Calculated properties

reaction Ru(hfac)2(CO)2* → Ru(CF3C(O)CC(CF3)O)(hfac)(CO)2* + H* on Ru(0001) precovered with 5.0 O per nm², 1.59 nm² cell, hfac: hexafluoroacetylacetonate
functional: harmonic transition-state theory on optB88-vdW//rev-vdW-DF2
remark: the same calculation in rev-vdW-DF2 missed its lab check on clean surfaces' barriers; the barrier may be too high, as the path starts above the reactants' lowest state; any barrier to entering the layer is left out; may be too fast, as any rise to the separated fragments isn't counted
log10 of the unblocked reaction probability per gas-surface encounter at 300 °C (no blocking by the layer): 0.0

the reaction HCOOH* → HCO* + OH* on Mo(110) precovered with 10.7 O per nm², 1.12 nm² cell
functional: harmonic transition-state theory on RPBE//rev-vdW-DF2
remark: the layer has a lower arrangement that the search missed; the barrier may be far too high, as the path may not begin at the reactant's lowest pose; counts from the reactant's rearranged layer; the top may be too high, as its layer is in a higher form than the reactant's; any barrier to entering the layer is left out
log10 of the unblocked reaction probability per gas-surface encounter at 300 °C (no blocking by the layer): -9.7

the reaction Rh(CH2CHCHCH2)(Cp)* → Rh(CH2CHCCH2)(Cp)* + H* on Rh(111) precovered with 1.9 (Cp) per nm², 1.57 nm² cell
functional: harmonic transition-state theory on RPBE//rev-vdW-DF2
remark: DFT didn't follow the whole path; may be too fast, as any rise to the separated fragments isn't counted
log10 of the unblocked reaction probability per gas-surface encounter at 300 °C (no blocking by the layer): -28.5

H abstraction from H₂O* forming OH* and H* on Ir(111) functionalized with 3.1 acac per nm², 1.61 nm² cell, acac: acetylacetonate
functional: harmonic transition-state theory on rev-vdW-DF2
remark: this method missed its lab check on clean surfaces' barriers; the layer has a lower arrangement that the search missed; the barrier may be too high, as the path starts above the reactants' lowest state; counts from the reactant's rearranged layer; the top may be too high, as its layer is in a higher form than the reactant's; the search may have missed a lower arrangement of the layer; any barrier to entering the layer is left out
log10 of the unblocked reaction probability per gas-surface encounter at 300 °C (no blocking by the layer): -3.0